DFT results

tetragonal Ba<sub>3</sub>Mn<sub>2</sub>S<sub>7</sub> (I4/mmm, No. 139); DFT-r2SCAN; intraband plasma frequency: 2.50 eV; square root of the mean-square Fermi velocity: 3.97 ×10⁵ m/s; resistivity–mean free path product (ρλ): 35.9 ×10⁻¹⁶ Ω m²; minimum plasma frequency: 0.62 eV; maximum Drude plasma frequency: 3.03 eV; ρλ product along the best axis: 25.0 ×10⁻¹⁶ Ω m²
hexagonal Mg<sub>2</sub>Ni<sub>3</sub>Zn (P6<sub>3</sub>/mmc, No. 194); DFT-r2SCAN; intraband plasma frequency: 4.18 eV; square root of the mean-square Fermi velocity: 3.57 ×10⁵ m/s; resistivity–mean free path product (ρλ): 10.7 ×10⁻¹⁶ Ω m²; minimum plasma frequency: 3.65 eV; maximum Drude plasma frequency: 5.07 eV; ρλ product along the best axis: 7.60 ×10⁻¹⁶ Ω m²